Computed values

- pristine NiSi(010) in the Pnma setting with b as the smallest lattice parameter, surface Si atom (bonded to 4 Ni and Si, and to C of the adsorbate; level with the adsorbate-free surface's top heavy atom) beside intact adsorbed COS, surface coverage 0.89 nm⁻²: PBEsol ΔSCF on r²SCAN+rVV10 geometries (remark: its lab check passed, but had no case like this; the thin slab distorts; the surface is metastable, as it has a lower form) silicon 2p3/2 electron binding energy below the Fermi level after calibration against a single experimental peak 99.39 eV, Si 2p3/2 BE shift from the substrate signal -0.38 eV
- Ru2Si (space group Pnma), Si on Ru's site, the 4c Ru site whose nearest neighbor is Si at 2.45 Å: r²SCAN + defect scattering theory (remark: not checked against measurements) Tr(Δρ_0)/(3c) (c → 0) 52.2 μΩ cm per at.%, a-axis residual resistivity per atomic percent in the dilute limit 68.8 μΩ cm per at.%, b-axis residual resistivity per atomic percent in the dilute limit 31.8 μΩ cm per at.%, dilute-limit defect resistivity per at.% for current along c 55.9 μΩ cm per at.%
- amorphous Si₃N₄, surface groups: 4.3 NH₂/nm² + 4.3 NH/nm², reaction N-H* + Ru(tmm)(CO)3 → N-Ru(CO)3(tmm·H)* (Ru(tmm)(CO)3 = tricarbonyl(trimethylenemethane)ruthenium) at a full inhibitor layer of HCOOH (bound by HCOOH + NH2* → CHO2* + NH3; 4.3 per nm²), 10 Pa gas pressure, 1.16 nm² cell: transition-state theory on r²SCAN+rVV10 (remark: not checked against measurements; from a constrained structure, not a true saddle; its edge-sharing tetrahedra may be unusually reactive; one patch of a glass that a learned potential made; the product can fall back, so it assumes a further step that takes 1 s; the slab has a lower form; the true top may be higher; with estimated vibrations) log10 of the site-normalised net rate (s⁻¹) at 150 °C, parallel reactions not considered -12.2, log10 of the site-normalised net rate (s⁻¹) at 250 °C, parallel reactions not considered -12.5, log10 of the site-normalised net rate (s⁻¹) at 350 °C, parallel reactions not considered -12.6
- In/Gd co-substituted wurtzite AlN with cation-site fractions of 12.5% In and 12.5% Gd, fully relaxed, single Al₃₆In₆Gd₆N₄₈ SQS: HSE06 (remark: this method missed its lab check; 4f levels left out) computed band gap (counting any defect levels) 3.81 eV
- H-covered Si(001)-(2×1) with rebonded SB step edges, apart from the reacting sites, reaction NH3(g) → NH2* + H* (dissociative adsorption) at the two atoms of the upper terrace's last dimer (bare Si and bare Si), 4.73 nm² surface cell: RPBE//r²SCAN+rVV10 (remark: r2SCAN+rVV10 missed its lab check on barriers) activation energy from the adsorbed state 0.71 eV, E_TS relative to separated reactants -0.13 eV, energy barrier of the reverse step 1.69 eV
- Al₂SiO₅ with an amorphous structure, reaction Si-O + H2O → Si-OH + H-O of one molecule with one Si-O bond, at the bond site of the lowest-energy saddle point identified: rev-vdW-DF2 on r²SCAN+rVV10 geometries (remark: barely checked against measurements; a learned potential made the glass; probably about 0.2 eV too low, to judge by coupled cluster on molecules; the search is unsure in glasses with a metal; the attacked bond doesn't fully break; includes the molecule's move from another atom, where it may react more easily) E_a (from the molecule's lowest state next to the bond) 0.51 eV
- dissociative electron attachment to gas-phase Zn(NH₂) giving NH₂⁻ and Zn: B2GP-PLYP-D3(BJ)//ωB97X-D3(BJ) (remark: not checked against measurements) reaction threshold energy from thermochemistry at 0 K 0.39 eV
- the aqueous cleavage of the Si-Si bond of Si(OH)3-SiH2OH (a cluster model of silicon) by water, 3 further explicit waters, in pure water, associative path: LC-ωPBE-D3(BJ)/SMD//B3LYP-D4 (remark: this method missed its lab check) ΔG(separated reactants → reactant complex) at 25 °C 6.7 kJ/mol, free energy of intermediate 1 (adduct) at 25 °C with respect to the separated reactants 85.3 kJ/mol, ΔG of the second intermediate vs. separated reactants (adduct, 25 °C) 50.1 kJ/mol, Gibbs energy of the third transition state relative to the separated reactants (Si-Si breaks and H transfer, 25 °C) 121.9 kJ/mol, Gibbs free energy of intermediate 3 (bond cleaved, new group on the central atom) relative to the separated reactants at 25 °C 78.9 kJ/mol, relative Gibbs energy of TS4 (3 H transfers, 25 °C, separated reactants taken as zero) 86.7 kJ/mol
- HfCl₄ on clean Cu(111), not dissociated, surface concentration 1.14E14 cm-2: vdW-DF2 min. d(Hf–Cu), adsorbate Hf to surface Cu 2.98 Å
- RuCpEt(CO)2 adsorbed on amorphous Al2O3 with 7.2 OH per nm², not dissociated, surface concentration 0.90E14 cm-2: HSE06-D3//r²SCAN+rVV10 (remark: not checked against measurements; one small patch, and a learned potential made the glass; the surface is metastable, as it has a lower form) energy of adsorption, negative when adsorption is favorable -1.07 eV
- amorphous ternary oxide containing indium and zinc in a mole ratio of 1 to 5, Zn atom (bonded to 4 O; 3.99 Å from the defect) at interstitial H (charge +1; as a hydroxyl; nearest metals Zn at 2.4 Å, Zn at 2.4 Å, Zn at 2.4 Å, Zn at 2.5 Å and Zn at 2.5 Å): HSE06 on r²SCAN geometries (remark: such values missed their lab check; a learned potential made the glass) ⁶⁷Zn quadrupolar coupling constant C_Q -17.1 MHz
- bare, unpassivated (110) RuAl, F atom (bonded to W, and to Al of the surface; F-W 2.05 Å, F-surface Al 1.89 Å; one of 2 alike) of intact adsorbed WF6, surface coverage 1.00 nm⁻²: r²SCAN ΔSCF on r²SCAN+rVV10 geometries (remark: its lab check passed, but had no case like this; partly dissociated, with a bond stretched by over 18%; at best metastable, as a reacted form is lower) fluorine 1s electron binding energy below the Fermi level after calibration against a single experimental peak 685.05 eV